According to PET-OMat-S (machine-learned potential), Ru3Ir (Pmm2, no. 25) has a volume of 14 Å³/atom. According to r²SCAN, Pb3CdTe4 (Pmmm, no. 47) (+1% biaxial strain in the (001) plane) has a lowest optical phonon at the zone centre (negative if imaginary) of -50.58 cm⁻¹. According to r²SCAN, CrB-type vanadium monoboride (-2.4% uniaxial strain along [010]) (remark: without LO-TO splitting) has a highest zone-center phonon frequency of 792 cm-1. According to HSE, V2WRh (P4/mmm, no. 123) has a density of states within about 0.2 eV of the Fermi level of 0.832 states/eV per atom. According to HSE, V2MoTi (Immm, no. 71) has a density of states within about 0.4 eV of the Fermi level of 1.286 states/eV per atom. According to DD-PBE0, Ga2Al2As3Sb (Amm2, no. 38) has a theoretical smallest direct gap of 0.626 eV. According to HSE, aluminium orthovanadate (Fd-3m, no. 227) has a theoretical band gap of 4.5 eV. According to r²SCAN, Ta5Al (Cmmm, no. 65) has a density of 14.62 g/cm³, a mean distance to the nearest neighbour of 2.815 Å, a lattice constant a of 4.520 Å, a lattice constant b of 13.62 Å, a lattice constant c of 3.439 Å and a mean distance from the Ta site to its first shell of neighbours of 3.009 Å.